First-principles data

[scattering in proportion to the density of states in r2SCAN with spin-orbit coupling] rhombohedral Bi2SeCl [R-3m, no. 166], temperature: 300: undoped Seebeck coefficient at 300 K (scattering rate proportional to the DOS) = -58 μV K⁻¹